DFT results

Ti grain-boundary diffusion in fcc Ir along the Σ5 (310)[001] symmetric tilt boundary | DFT-PBEsol (remark: the same calculation in r2SCAN missed its lab check) | segregation energy from the energetically most favorable site in bulk iridium (negative if exothermic): -0.22 eV